Simulation summary

trigonal ordered Al0.25Ga0.75N in P3m1, no. 156
functional: GFN1-xTB (tight binding)
wavenumber of the lowest-lying optical phonon at the Brillouin zone centre (negative if imaginary): 72.40 cm^-1